r2SCAN+rVV10 predicts that BeS (100)/BaO (100) has a work of separation of 1.49 J/m², a shortest distance across of 1.48 Å and an interface dipole of 1.85 eV.